When Hf2TaCN2 in Pm is calculated with DFT-PBEsol, the calculated density is 14.22 g/cc, the mean nearest-neighbor separation is 2.224 Å, the unit cell dimension a is 5.499 Å, the b lattice parameter is 3.166 Å, the unit-cell parameter c is 7.754 Å and the conventional unit-cell parameter β is 90.24 °.

We ran DFT (LDA) on CuNi2Rh in Cmmm, no. 65 and found that its calculated density is 10.54 g/cc, its mean nearest-neighbor separation is 2.504 Å, its unit cell dimension a is 5.017 Å, its b lattice parameter is 7.033 Å, its unit-cell parameter c is 2.534 Å and its average Rh-site bond length (12 nearest neighbors) is 2.510 Å.

When ordered PtSi0.25Sn0.75 in Pm, no. 6 is calculated with DFT-r2SCAN, the calculated density is 12.97 g/cc, the mean nearest-neighbor separation is 2.577 Å, the unit cell dimension a is 6.188 Å, the b lattice parameter is 3.806 Å, the unit-cell parameter c is 6.328 Å and the conventional unit-cell parameter β is 90.30 °.

When CuPt in C2, no. 5 is calculated with DFT-PBEsol, the calculated density is 16.05 g/cc, the mean nearest-neighbor separation is 2.634 Å, the unit cell dimension a is 4.594 Å, the b lattice parameter is 8.034 Å, the unit-cell parameter c is 4.592 Å and the conventional unit-cell parameter β is 108.7 °. Experimentally, CuPt (hongshiite, R-3m) has a density of 15.75 g/cm³.